Computed values

Task: estimate the r²SCAN result for GeO2 (space group C2) (remark: signs depend on the cell's orientation).
Answer: piezoelectric strain coefficient (d34) 8.4 pC/N and piezoelectric strain coefficient (d36) 2.5 pC/N

Task: estimate the r2SCAN+U and HSE06 result for Al2VO(BO3)2 (space group R32) (remark: signs depend on the cell's orientation).
Answer: piezoelectric strain coefficient (d11) -1.2 pC/N and piezoelectric strain coefficient (d14) 0.6 pC/N

Q: What does r²SCAN give for LaBiO3 (space group R3c) (remark: signs depend on the cell's orientation)?
A: The piezoelectric strain coefficient (d15) is -92.0 pC/N, the piezoelectric strain coefficient (d22) is -63.7 pC/N, the piezoelectric strain coefficient (d31) is -13.1 pC/N and the piezoelectric strain coefficient (d33) is 4.5 pC/N.

Q: What does r²SCAN give for MgZn3W4O16 (space group P2) (remark: signs depend on the cell's orientation)?
A: The piezoelectric strain coefficient (d14) is -0.2 pC/N, the piezoelectric strain coefficient (d16) is 3.0 pC/N, the piezoelectric strain coefficient (d21) is 0.6 pC/N, the piezoelectric strain coefficient (d22) is -0.8 pC/N, the piezoelectric strain coefficient (d23) is -0.6 pC/N and the piezoelectric strain coefficient (d25) is -0.7 pC/N.

Q: What does r2SCAN+rVV10 and PBEsol+U give for MnAl2Te4 (space group I-42m) (remark: signs depend on the cell's orientation)?
A: The piezoelectric strain coefficient (d14) is -2.6 pC/N and the piezoelectric strain coefficient (d36) is -0.5 pC/N.

Q: What does r²SCAN give for Li8N2Te (space group I4_1md) (remark: signs depend on the cell's orientation)?
A: The piezoelectric strain coefficient (d15) is 11.5 pC/N, the piezoelectric strain coefficient (d31) is 0.9 pC/N and the piezoelectric strain coefficient (d33) is 0.1 pC/N.

Task: estimate the r2SCAN+rVV10 and r2SCAN result for AgInSnTe4 (space group I-4) (remark: signs depend on the cell's orientation).
Answer: piezoelectric strain coefficient (d14) 5.6 pC/N, piezoelectric strain coefficient (d15) 5.9 pC/N, piezoelectric strain coefficient (d31) 5.5 pC/N and piezoelectric strain coefficient (d36) 7.5 pC/N

Task: estimate the r²SCAN result for Sr4Zr4O11 (space group Pm) (remark: signs depend on the cell's orientation).
Answer: piezoelectric strain coefficient (d31) 0.4 pC/N, piezoelectric strain coefficient (d32) -2.4 pC/N, piezoelectric strain coefficient (d33) 4.6 pC/N and piezoelectric strain coefficient (d35) -8.8 pC/N